Mg substituting for Cu at the (211) twin boundary in θ-CuAl2, area per solute atom of 0.74 nm²
functional: r²SCAN
remark: not checked against measurements; a lower, rearranged form isn't counted
ΔE_seg for the lowest-energy segregation site, bulk CuAl2 substitutional reference (negative = attractive): -0.71 eV